Computed values

Q: What does DD-RSH-CAM give for germanium at the aluminum position in YAl3N4 [Cm] (ordered-alloy cell, site 2a, N coordination number 4, mean interatomic distance to these N atoms 1.96 Å) (remark: this method missed its lab check)?
A: The transition level above valence band (+1/-1) is 3.39 eV and the transition level below conduction band (+1/-1) is 0.88 eV.

Task: estimate the DD-r2SCAN result for antimony at the nitrogen position in beta-trisilicon tetranitride (ground-state configuration in each charge state) (remark: its two charges lie on unlike sites or axes; not checked against measurements).
Answer: transition level above valence band (+2/0) 2.44 eV, pressure coefficient of the transition level's height above the valence band (+2/0) -14 meV/GPa and pressure coefficient of the transition level's depth below the conduction band (+2/0) 28 meV/GPa

Task: estimate the HSE result for a vacancy of O next to interstitial H in ZrSiO4 [I41/amd] (in its lowest form at each charge) (remark: not checked against measurements).
Answer: transition level above valence band (-2/-3) 6.18 eV, pressure coefficient of the transition level's height above the valence band (-2/-3) 22 meV/GPa and pressure coefficient of the transition level's depth below the conduction band (-2/-3) 5 meV/GPa

Q: What does rev-vdW-DF2 give for Cu_Hf point defect in suspended monolayer 1T-HfS2 (remark: such values missed their lab check)?
A: The transition level above valence band (+1/0) is -0.02 eV, the transition level below conduction band (+1/0) is 1.24 eV, the transition level relative to the vacuum level (+1/0) is -6.54 eV, the transition level above valence band (0/-1) is 0.13 eV, the transition level below conduction band (0/-1) is 1.09 eV and the transition level relative to the vacuum level (0/-1) is -6.39 eV.